Calculated properties

| crystal | system | theory | remark | ΔE_ads per HF vs. the bare slab (exothermic if negative) [eV] |
|---|---|---|---|---|
| free-standing (112) slab of tetragonal (P42/nmc) ZrO2 with 8 cation layers | indexed on a 3.6 × 3.6 × 5.2 Å cell, with 3 HF taken up on each face per 37 Å² cell | r2SCAN on r2SCAN+rVV10 geometries | not checked against measurements; the bare film is only metastable; it may have no barrier to the lower form; only metastable | -2.094 |